First-principles data

PET-OMat-S+D3(BJ) (machine-learned potential) run on ClHSZr (R3m), -1.2% uniaxial strain along [1-100] finished: E(ε) − E(0) = 1.266 meV per atom, axial stress under uniaxial loading (tensile positive) = -2.022 GPa
optB86b-vdW run on AlPt7 (Fm-3m) finished: ΔE_f = -0.34 eV per atom
M06-2X run on AgAlTe2 (P-4m2) finished: theoretical E_g = 3.63 eV; vs lab value: AgAlTe2 (chalcopyrite, I-42d): band gap = 2.35 eV
MGGAC run on AlN2Y (P3m1), -1.5% biaxial strain in the (10-10) plane finished: theoretical E_g = 2.58 eV